Simulation summary

According to rVV10, Zr substituting for La in LaPd2Ge2 (space group I4/mmm) (1 in 5) has a density of states within about 0.4 eV of the Fermi level of 0.553 states/eV per atom.

According to DFT-PBE, Pb substituting for Ga (site 3 of 5) in Ga5AlP4As2 (space group P3m1) (1 in 15) has a lattice constant a of 3.978 Å, a lattice constant c of 19.82 Å, a mean distance from the doped site to its 4 nearest neighbours of 2.687 Å and a change in volume per atom of 2.461 %.

According to DFT-PBEsol, eta-Ni3Ti (0001) (6.2 Å film) has a surface energy of 2.47 J/m2.

At the GLLB-SC level, orthorhombic MoO3 shows a hole mass (harmonic mean over directions) of 1.787 m_e.